Simulation summary

The Sb_{Te} defect in Cs₃AlTe₃ [P2₁/c] was studied in the study of a defect (r2SCAN+rVV10, against HSE06's band edges), where its mid-gap defect formation energy in the most favourable chemical-potential limit equals 0.41 eV.